First-principles data

r2SCAN predicts that Si3Ge (P-4m2) with Sb on 4.17% of the Si sites (1.5×10²¹ cm⁻³) (ordered alloy, periodic array of neutral dopants, site beside 2 Si and 2 Ge, at the undoped r2SCAN lattice, site symmetry mm2, no spin-orbit coupling) (remark: not checked against measurements; another form is close in energy, and other methods may prefer it) has a band velocity relative to the undoped band's (corrected for the array's band folding, at the Fermi surface) of 0.99, a spectral weight kept by the unfolded band (at the Fermi surface) of 96 %, a share of the band on Sb (at the Fermi surface) of 8.2 % and a share of the band on the replaced atom before doping (at the Fermi surface) of 3.0 %.
TASK on r2SCAN geometries gives GaN (P63mc) with Ge on 2.08% of the N sites (9.2×10²⁰ cm⁻³) (periodic array of neutral dopants, at the undoped r2SCAN lattice, no spin-orbit coupling) (remark: not checked against measurements) a band velocity relative to the undoped band's (corrected for the array's band folding, valence band, at the level that one hole per dopant would reach) of 0.92, a spectral weight kept by the unfolded band (valence band, at the level that one hole per dopant would reach) of 75 %, a share of the band on Ge (valence band, at the level that one hole per dopant would reach) of 0.7 % and a share of the band on the replaced atom before doping (valence band, at the level that one hole per dopant would reach) of 1.6 %.
TASK on r2SCAN geometries predicts that GaAs (F-43m) with Si replacing 3.12% of the As atoms (6.9×10²⁰ cm⁻³) (periodic array of neutral dopants, at the undoped r2SCAN lattice, no spin-orbit coupling) (remark: not checked against measurements) has a band velocity relative to the undoped band's (corrected for the array's band folding, at the Fermi surface) of 1.01, a spectral weight kept by the unfolded band (at the Fermi surface) of 92 %, a share of the band on Si (at the Fermi surface) of 4.3 % and a share of the band on the replaced atom before doping (at the Fermi surface) of 2.3 %.
TASK on r2SCAN geometries gives heavily gallium-doped 4H-SiC (P6_3mc) with 0.781% silicon-site substitution (3.8×10²⁰ cm⁻³) (periodic array of neutral dopants, site beside 4 C (hexagonal), at the undoped r2SCAN lattice, site symmetry 3m, no spin-orbit coupling) (remark: not checked against measurements; another form is close in energy, and other methods may prefer it; the mass is rough, as the band is strongly mixed) a band velocity relative to the undoped band's (corrected for the array's band folding, at the Fermi surface) of 0.97.
r2SCAN predicts that 3C-SiC (space group F-43m) doped with 1.8×10²¹ cm⁻³ P occupying 3.7% of the Si sites (periodic array of neutral dopants, at the undoped r2SCAN lattice, no spin-orbit coupling) (remark: not checked against measurements) has a band velocity relative to the undoped band's (corrected for the array's band folding, at the Fermi surface) of 0.99, a spectral weight kept by the unfolded band (at the Fermi surface) of 98 %, a share of the band on P (at the Fermi surface) of 6.0 % and a share of the band on the replaced atom before doping (at the Fermi surface) of 2.6 %.
TASK on r2SCAN geometries predicts that In2O3:Lu (Ia-3, 6.25% of In sites, [Lu] = 1.9×10²¹ cm⁻³) (periodic array of neutral dopants, site beside 6 O, at the undoped r2SCAN lattice, site symmetry 2, no spin-orbit coupling) (remark: not checked against measurements; another form is close in energy, and other methods may prefer it) has a band velocity relative to the undoped band's (corrected for the array's band folding, conduction band, at the level that one electron per dopant would reach) of 0.99, a spectral weight kept by the unfolded band (conduction band, at the level that one electron per dopant would reach) of 96 %, a share of the band on Lu (conduction band, at the level that one electron per dopant would reach) of 1.2 % and a share of the band on the replaced atom before doping (conduction band, at the level that one electron per dopant would reach) of 3.3 %.
r2SCAN gives Ga-doped Si3Ge (P-4m2, 1.5×10²¹ cm⁻³, 4.17% of Si sites substituted) (ordered alloy, periodic array of neutral dopants, site beside 2 Si and 2 Ge, at the undoped r2SCAN lattice, site symmetry mm2, no spin-orbit coupling) (remark: not checked against measurements; another form is close in energy, and other methods may prefer it) a band velocity relative to the undoped band's (corrected for the array's band folding, at the Fermi surface) of 1.01, a spectral weight kept by the unfolded band (at the Fermi surface) of 80 %, a share of the band on Ga (at the Fermi surface) of 8.9 % and a share of the band on the replaced atom before doping (at the Fermi surface) of 2.8 %.
TASK on r2SCAN geometries gives SnO2 (P42/mnm) with Ge on 2.08% of the Sn sites (5.7×10²⁰ cm⁻³) (periodic array of neutral dopants, at the undoped r2SCAN lattice, no spin-orbit coupling) (remark: not checked against measurements) a band velocity relative to the undoped band's (corrected for the array's band folding, conduction band, at the level that one electron per dopant would reach) of 1, a spectral weight kept by the unfolded band (conduction band, at the level that one electron per dopant would reach) of 99 %, a share of the band on Ge (conduction band, at the level that one electron per dopant would reach) of 1.4 % and a share of the band on the replaced atom before doping (conduction band, at the level that one electron per dopant would reach) of 1.2 %.
LAK on r2SCAN geometries gives Ga-doped Si3Ge (P-4m2, 1.5×10²¹ cm⁻³, 12.5% of Ge sites substituted) (ordered alloy, periodic array of neutral dopants, at the undoped r2SCAN lattice, no spin-orbit coupling) (remark: not checked against measurements) a band velocity relative to the undoped band's (corrected for the array's band folding, at the Fermi surface) of 1, a spectral weight kept by the unfolded band (at the Fermi surface) of 83 %, a share of the band on Ga (at the Fermi surface) of 9.6 % and a share of the band on the replaced atom before doping (at the Fermi surface) of 4.2 %.
r2SCAN predicts that GaAs (F-43m) with Be on 6.25% of the Ga sites (1.4×10²¹ cm⁻³) (periodic array of neutral dopants, at the undoped r2SCAN lattice, no spin-orbit coupling) (remark: not checked against measurements) has a band velocity relative to the undoped band's (corrected for the array's band folding, at the Fermi surface) of 0.98, a spectral weight kept by the unfolded band (at the Fermi surface) of 98 %, a share of the band on Be (at the Fermi surface) of 1.5 % and a share of the band on the replaced atom before doping (at the Fermi surface) of 1.8 %.
LAK on r2SCAN geometries predicts that Bi-doped SnO2 (P42/mnm, 2.08% of Sn sites substituted, 5.7×10²⁰ cm⁻³) (periodic array of neutral dopants, at the undoped r2SCAN lattice, no spin-orbit coupling) (remark: not checked against measurements) has a band velocity relative to the undoped band's (corrected for the array's band folding, conduction band, at the level that one electron per dopant would reach) of 0.92, a spectral weight kept by the unfolded band (conduction band, at the level that one electron per dopant would reach) of 80 %, a share of the band on Bi (conduction band, at the level that one electron per dopant would reach) of 2.9 % and a share of the band on the replaced atom before doping (conduction band, at the level that one electron per dopant would reach) of 1.2 %.
TASK on r2SCAN geometries gives InAs (F-43m) with Si replacing 3.12% of the In atoms (5.6×10²⁰ cm⁻³) (periodic array of neutral dopants, at the undoped r2SCAN+rVV10 lattice, no spin-orbit coupling) (remark: not checked against measurements) a band velocity relative to the undoped band's (corrected for the array's band folding, at the Fermi surface) of 0.96, a spectral weight kept by the unfolded band (at the Fermi surface) of 84 %, a share of the band on Si (at the Fermi surface) of 2.9 % and a share of the band on the replaced atom before doping (at the Fermi surface) of 1.8 %.
LAK on r2SCAN geometries gives heavily boron-doped 4H-SiC (P6_3mc) with 1.56% silicon-site substitution (7.6×10²⁰ cm⁻³) (periodic array of neutral dopants, site beside 4 C (hexagonal), at the undoped r2SCAN lattice, site symmetry 3m, no spin-orbit coupling) (remark: not checked against measurements; another form is close in energy, and other methods may prefer it) a band velocity relative to the undoped band's (corrected for the array's band folding, at the Fermi surface) of 1, a spectral weight kept by the unfolded band (at the Fermi surface) of 87 %, a share of the band on B (at the Fermi surface) of 1.5 % and a share of the band on the replaced atom before doping (at the Fermi surface) of 0.4 %.
r2SCAN gives Ge (Fd-3m) with In on 0.781% of the Ge sites (3.4×10²⁰ cm⁻³) (periodic array of neutral dopants, at the undoped r2SCAN lattice, no spin-orbit coupling, conduction band edge taken at L) (remark: not checked against measurements) a band velocity relative to the undoped band's (corrected for the array's band folding, at the Fermi surface) of 0.98, a spectral weight kept by the unfolded band (at the Fermi surface) of 90 %, a share of the band on In (at the Fermi surface) of 3.1 % and a share of the band on the replaced atom before doping (at the Fermi surface) of 0.8 %.
HSE06 on r2SCAN geometries predicts that R3m-phase InGaZnO4 doped on the In site at Ta/(Ta + In) = 11.1 at.% (1.4×10²¹ Ta atoms/cm³) (crystal with Ga and Zn in separate layers, periodic array of neutral dopants, at the undoped r2SCAN lattice, no spin-orbit coupling) (remark: not checked against measurements; the mass is rough, as the band is strongly mixed) has a band velocity relative to the undoped band's (corrected for the array's band folding, at the Fermi surface) of 0.69.
LAK on r2SCAN geometries predicts that β-Ga2O3 (C2/m) with Ce on 8.33% of the Ga sites (3.2×10²¹ cm⁻³) (periodic array of neutral dopants, site beside 6 O, at the undoped r2SCAN lattice, no spin-orbit coupling) (remark: not checked against measurements; dopant states pin the Fermi level, so the carrier count is an estimate) has a band velocity relative to the undoped band's (corrected for the array's band folding, conduction band, at the level that one electron per dopant would reach) of 0.91, a spectral weight kept by the unfolded band (conduction band, at the level that one electron per dopant would reach) of 70 %, a share of the band on Ce (conduction band, at the level that one electron per dopant would reach) of 13 % and a share of the band on the replaced atom before doping (conduction band, at the level that one electron per dopant would reach) of 4.0 %.